Relaxed structures from a DFT study of HBr adsorbed on bare GaP(110)

They can include metastable forms and reference structures, such as a clean host or a free molecule. Learned potentials proposed many of the starting structures, and made any amorphous part.

A slab (BrGa30HP30), relaxed in r2SCAN+rVV10 with the first 24 atoms held:
62
Lattice="11.5331 0 0 0 10.8735 0 0 0 25" pbc="T T F"
P 1.923 1.507 5
P 5.767 1.509 5
P 9.61 1.507 5
P 1.922 6.945 5.001
P 5.767 6.945 5
P 9.611 6.945 5.001
Ga 0 0.376 5.609
Ga 3.845 0.375 5.609
Ga 7.688 0.375 5.609
Ga 0 5.812 5.609
Ga 3.845 5.813 5.609
Ga 7.689 5.813 5.609
Ga 1.923 2.694 7.054
Ga 5.767 2.695 7.055
Ga 9.611 2.694 7.054
P 0 4.058 7.123
P 3.844 4.06 7.124
P 7.689 4.06 7.124
Ga 1.922 8.131 7.055
Ga 5.767 8.131 7.055
Ga 9.611 8.131 7.055
P 0 9.496 7.125
P 3.844 9.496 7.125
P 7.689 9.496 7.125
Ga 3.844 0.001 9.048
Ga 7.691 0.001 9.048
P 1.923 1.38 9.047
P 5.769 1.379 9.046
P 9.611 1.38 9.043
Ga 0.002 5.437 9.044
Ga 3.843 5.44 9.046
Ga 7.685 5.443 9.043
P 1.922 6.819 9.047
P 5.764 6.822 9.047
P 9.611 6.816 9.045
Ga 0.001 0.001 9.051
Ga 1.921 2.684 11.043
Ga 5.769 2.697 11.031
Ga 9.605 2.694 11.029
P 0.001 4.049 10.96
P 3.844 4.051 10.961
P 7.689 4.065 10.962
Ga 1.918 8.133 11.038
Ga 5.768 8.136 11.036
Ga 9.618 8.135 11.029
P 0 9.501 10.969
P 3.843 9.496 10.974
P 7.692 9.498 10.976
Ga 3.839 0.376 12.492
Ga 7.687 0.383 12.491
Ga 0.014 5.796 12.475
Ga 3.858 5.799 12.476
Ga 7.69 5.811 12.485
Ga 11.513 0.303 12.585
P 1.914 1.5 13.093
P 5.761 1.513 13.09
P 9.6 1.53 13.078
P 1.935 6.926 13.086
P 5.77 6.944 13.094
P 9.626 6.934 13.083
Br 11.363 9.586 14.966
H 0.411 10.704 15.641

A slab (BrGa30HP30), relaxed in r2SCAN+rVV10 with the first 24 atoms held:
62
Lattice="11.5331 0 0 0 10.8735 0 0 0 25" pbc="T T F"
P 1.923 1.507 5
P 5.767 1.509 5
P 9.61 1.507 5
P 1.922 6.945 5.001
P 5.767 6.945 5
P 9.611 6.945 5.001
Ga 0 0.376 5.609
Ga 3.845 0.375 5.609
Ga 7.688 0.375 5.609
Ga 0 5.812 5.609
Ga 3.845 5.813 5.609
Ga 7.689 5.813 5.609
Ga 1.923 2.694 7.054
Ga 5.767 2.695 7.055
Ga 9.611 2.694 7.054
P 0 4.058 7.123
P 3.844 4.06 7.124
P 7.689 4.06 7.124
Ga 1.922 8.131 7.055
Ga 5.767 8.131 7.055
Ga 9.611 8.131 7.055
P 0 9.496 7.125
P 3.844 9.496 7.125
P 7.689 9.496 7.125
P 1.917 1.372 9.037
P 5.761 1.38 9.043
P 9.617 1.365 9.037
Ga 0.005 5.438 9.047
Ga 3.828 5.442 9.039
Ga 7.706 5.451 9.032
P 5.766 6.805 9.029
Ga 7.685 0.002 9.056
P 1.919 6.829 9.057
P 9.62 6.829 9.053
Ga 0.005 10.858 9.06
Ga 3.838 10.869 9.067
P 0.009 4.04 10.949
P 3.83 4.026 10.933
P 7.696 4.027 10.914
Ga 5.734 8.221 10.917
Ga 9.627 2.67 11.022
Ga 9.612 8.149 11.04
Ga 1.949 8.154 11.048
P 0.008 9.504 11.011
P 7.69 9.518 11.009
P 3.833 9.562 11.014
Ga 1.919 2.633 11.054
Ga 5.761 2.657 11.057
Ga 0.033 0.404 12.537
Ga 7.668 0.429 12.532
Ga 3.647 5.7 12.485
Ga 7.868 5.696 12.464
Ga 0.002 5.77 12.476
P 5.764 6.693 12.79
Ga 3.872 0.169 12.89
P 1.946 1.524 13.109
P 9.621 1.53 13.091
P 5.766 1.562 13.102
P 9.642 6.949 13.123
P 1.872 6.955 13.137
H 5.748 7.572 13.896
Br 4.011 9.586 14.76
